DFT (r2SCAN) gives CaThNb2O8 [C2] a K_0 of 126 GPa. DFT (r2SCAN) predicts that AgCaLi₃SeI₄ [#156] has a K_0 of 22 GPa. DFT (r2SCAN) predicts that LiAgSn₂F₁₀·2H₂O [#1] has a K_0 of 20 GPa. DFT (r2SCAN) gives Al₂CuNi₃Ta₂ [#224] a K_0 of 203 GPa. DFT (r2SCAN) gives ReTi₂O₆ [#14] a K_0 of 218 GPa. When Ti2O3 (α-Al2O3 type, R-3c) is measured, the bulk modulus is 207.63 GPa (296 K, adiabatic, Hill average of single-crystal constants, ultrasonic pulse). r2SCAN+U gives Ti₂O₃ [#15] a K_0 of 181 GPa. DFT (r2SCAN) gives Pt₃IrCoFeMo₂ [#99] a K_0 of 250 GPa. DFT (r2SCAN) gives CuSrF₄ [#140] a K_0 of 74 GPa. r2SCAN+rVV10 gives Li5AsO [Pnma] a K_0 of 46 GPa. r2SCAN+rVV10 predicts that BiAg₂XeF₁₁ [#15] has a K_0 of 24 GPa. DFT (r2SCAN) predicts that Al₆Cu₅LiTe₁₂ [#5] has a K_0 of 51 GPa. DFT (r2SCAN) gives InPd₂Sb [#31] a K_0 of 106 GPa.